DFT results

Ti3Al [P63/mmc]
functional: rSCAN
remark: doubtful: it includes the strain energy of another functional's geometry
ΔEf: -0.31 eV/atom
experiment: formation enthalpy -23.5 kcal/mol (298 K)

Cs2BiSbS4 [R3m, rhombohedral], 2 + 2 superlattice
functional: r²SCAN+rVV10
remark: doubtful: it includes the strain energy of another functional's geometry
ΔEf: -0.89 eV/atom

intermetallic Sc3Ru2Co [P4/mmm, tetragonal]
functional: HSE06
remark: doubtful: it includes the strain energy of another functional's geometry
ΔEf: -0.54 eV/atom

Zr2Mn2GaGeC2 [P-6m2], 1 + 1 superlattice
functional: PBEsol
ΔEf: -0.41 eV/atom